DFT results

The (110) facet of Ba4OP2 (Cmce, orthorhombic) (16.2-Å-thick slab) was studied in HISS+SOC, where its E_vac − E_CBM equals 1.27 eV.
Within DFT (LDA), the (100) facet of GePtS (Pca2_1, orthorhombic) (8.8-Å-thick slab) is found to have an E_vac − E_CBM of 4.98 eV.
Within HSEsol, the (111) facet of Cl6Rb2Re (Fm-3m, cubic) (11.5-Å-thick slab) (remark: not the ground state) is found to have an E_vac − E_CBM of 3.62 eV.
The (11-20) facet of Mg2PbS3 (P-3m1, trigonal) (9.5-Å-thick slab) was studied in WC, where its E_vac − E_CBM equals 3.81 eV.
The (001) surface of Ra2GeO4 (I4/mmm) (20.0 Å film) was studied in r²SCAN+D3(BJ), where its E_vac − E_CBM equals 0.55 eV.
The (010) facet of BGa4NP4 (Cm, monoclinic) (3.6-Å-thick slab) was studied in DFT-PBEsol, where its E_vac − E_CBM equals 3.77 eV.
Within r²SCAN+D3(BJ), the (010) facet of Cu2O3 (copper sesquioxide) (Fdd2, orthorhombic) (14.9-Å-thick slab) is found to have an E_vac − E_CBM of 6.78 eV.
Within HISS, the (010) surface of Sr2SiO4 (Fddd) (12.7 Å film) is found to have an E_vac − E_CBM of 1.88 eV.